{"compound": "thermal ALD of RuSi on Ru/Si-terminated CsCl-type RuSi(110) from Ru(CO)5, then SiH2Cl2", "system": "doses: 10 Pa for 2 s then 100 Pa for 10 s, with 5 s purges", "method": "a mean-field microkinetic model on r2SCAN+rVV10//rev-vdW-DF2 (worse than guessing on published processes)", "remark": "this model missed its lab check; growth from the precursor alone may be false; the model has no sink for the precursor's carbon, so any that stays limits growth; some by-products' volatility is assumed; unlimited, CVD-like growth from an endless supply of gas, off the film's composition, with solid C favoured", "net Ru gain per ALD cycle at a substrate temperature of 200 °C [atoms/nm²]": 78, "net Si gain per ALD cycle at a substrate temperature of 200 °C [atoms/nm²]": 21, "net Ru gain per ALD cycle at a substrate temperature of 400 °C [atoms/nm²]": 130000, "net Si gain per ALD cycle at a substrate temperature of 400 °C [atoms/nm²]": 200000}
{"compound": "gaseous SbFBr", "system": "name: bromofluoroantimony", "method": "binary-encounter-Bethe (BEB) theory on Hartree-Fock orbitals with an ωB97M-V threshold", "remark": "not checked against measurements", "electron-impact TICS at 70 eV [Å²]": 8.77, "electron-impact TICS at 100 eV [Å²]": 8.35, "electron-impact TICS at 200 eV [Å²]": 6.47, "electron-impact TICS at 500 eV [Å²]": 3.75, "electron-impact TICS at 1000 eV [Å²]": 2.26}